DFT results

formula  system  method  remark  result
amorphous In-Zn oxide (In:Zn = 1:2)  O atom (bonded to 2 In and 2 Zn; to 3 In and 2 Zn without the defect; 3.39 Å from the defect) at an O vacancy holding two H (charge 0; as two H on metals; the missing O was bonded to 4 In; nearest metals In at 2.3 Å, In at 2.6 Å, In at 2.6 Å, In at 2.8 Å and Zn at 3.0 Å)  DFT-r2SCAN  such values missed their lab check; a learned potential made the glass  C_Q(¹⁷O) 1.38 MHz; electric-field-gradient (EFG) asymmetry η 0.89
the gas-phase reaction SiCl3N(C(CH3)(NCH3))(CH3) → SiCl3NC(CH3)(NCH3) + CH3  -  a collision-limit estimate on PBE0-D3(BJ) with Lindemann falloff  not checked against measurements  common logarithm of an upper bound to k in s⁻¹ at 300 °C, N$_{2}$ bath gas at 100 Pa -12.7